When the Y2FeCo3 (10-10) surface [P63/mmc] (8.8 Å slab) is calculated with DFT-PBEsol, the magnetization M is 0.85 μB per atom.
When As replacing vanadium in WV2O6 [P42/mnm] (1/8 substitution) is calculated with DFT-r2SCAN, the average DOS within approximately ±0.4 eV of the Fermi level is 0.279 states/eV per atom, the near-EF spin polarization is 98.92 %, the total spin moment ms of the cell is 14 μB and the largest on-site spin moment is 1.686 μB.
We ran DFT-HSE06 on Bi replacing Se (next to 4 Zn) in ordered Cd0.5Zn0.5S0.25Se0.75 [P3m1] (1/12 substitution) (remark: doubtful: the k-mesh, or the interpolation on it, may be too coarse) and found that its calculated largest energy gap near the Fermi level is 0.801 eV.
When the ScCr2Te4 (001) surface [C2/m] (6.1 Å slab) is calculated with DFT (LDA), the magnetization M is 0.25 μB per atom.
We ran DFT-r2SCAN on a (100) film of TiPd2Sn (t_film ≈ 8 Å, surface ∥ parent {110}_tet, Ni replacing the outermost Pd) and found that its average DOS within approximately ±0.2 eV of the Fermi level is 0.636 states/eV per atom, its near-EF spin polarization is 15.98 % and its largest on-site spin moment is 1.219 μB.
We ran DFT-HSE06 on a (010) film of Sc6SiSe5 (parent-cubic {110} orientation, thickness of about 12 Å, with replacement of the outermost scandium by iron) and found that its average DOS within approximately ±0.2 eV of the Fermi level is 0.130 states/eV per atom, its near-EF spin polarization is -43.14 % and its largest on-site spin moment is 3.021 μB.
We ran HSE03 on the YNiGe2 (100) surface [Cmcm] (4.0 Å slab) (remark: doubtful: it includes the strain energy of another functional's geometry) and found that its surface energy γ is 1.29 J/m².
When a sheet of AsSe2 [C2/m] (3-layer) is calculated with r2SCAN+rVV10, the hole effective mass (harmonic mean over directions) is 0.285 m0.
We ran DFT-PBEsol on ordered Mg0.75Zn0.25O [Cm] and found that its average volume per atom is 11.8 Å³/atom.
When Si replacing As in FrK2As [Fm-3m] (1/8 substitution) is calculated with MS1, the total spin moment ms of the cell is 1 μB and the largest on-site spin moment is 0.178 μB.
When a neutral Y antisite on the Ga site in Y3CuGa2Al3 [P31m] (periodic cell with 27 atoms) is calculated with DFT-PBEsol, the average DOS within approximately ±0.4 eV of the Fermi level is 0.487 states/eV per atom.
We ran DFT-PBEsol on Mn replacing Fe (6-fold site) in La2Fe3 [P-3m1] (1/18 substitution) and found that its substitution energy E_sub is 0.26 eV.
When Ca4CdCu3O8 [I4/mmm] is calculated with MACE-MPA-0 (machine-learned potential), the VRH shear modulus G is 57.71 GPa, the Young's modulus (Voigt–Reuss–Hill average) is 148.6 GPa, the max. Γ phonon freq. (computed cell) is 644.7 1/cm, the mixing energy relative to CaCuO2 and CaCdO2 in the P4/mmm structure is 8.327 meV atom⁻¹, the Poisson's ratio (Hill) is 0.287 and the isotropic aggregate VP is 6.327 km/s.
We ran r2SCAN+D3(BJ) on the TaRuRhGe (100) surface [I-4m2] (8.0 Å slab) and found that its surface energy γ is 2.91 J/m².
We ran DFT-HSE06 on the HfTa2Nb2 (11-20) surface [R-3m] (11.7 Å slab) and found that its calculated band gap is 0.00 eV.
We ran DFT-PBEsol on Ti5NbIr6 [Immm] and found that its average DOS within approximately ±0.4 eV of the Fermi level is 0.608 states/eV per atom.
We ran DFT-PBEsol on Mg3ZnCd2Se3Te3 [Cm] and found that its isotropic aggregate VP is 3.739 km/s, its S-wave velocity of the polycrystalline material is 1.816 km/s and its ΘD (elastic) is 197.3 K.
We ran optB88-vdW on Ge3SiC [Cm] (remark: doubtful: it includes the strain energy of another functional's geometry) and found that its ΔEf is 0.37 eV per atom.
When ordered In0.2Ga0.2Al0.6As0.6Sb0.4 [C222] is calculated with DFT-HSE06, the mixing energy relative to Ga2Al3As3Sb2 and In2Al3As3Sb2 in the I-4m2 structure is 0.268 meV atom⁻¹.
We ran DFT-HSE06 on a neutral Cd antisite on the Te site (site 2 of 2) in Cd7Se5Te2 [R3m] (42-atom supercell, referenced to the pure elements) (remark: doubtful: it includes the strain energy of another functional's geometry) and found that its E_f is 3.10 eV.
We ran r2SCAN+rVV10 on AgCoCl3 [Cmc21] (remark: not the ground state) and found that its calculated band gap is 1.42 eV.
We ran DFT (LDA) on BaMgSeSO8 [R3] and found that its hole effective mass (harmonic mean over directions) is 2.647 m0.
We ran DFT-HSE06 on Sr4CaAl9 [R-3m] and found that its bulk modulus is 45 GPa.
We ran DFT-PBEsol on Sr2GeAsSb [P-1] and found that its lattice parameter a is 4.499 Å, its lattice parameter b is 7.246 Å and its lattice parameter c is 9.771 Å.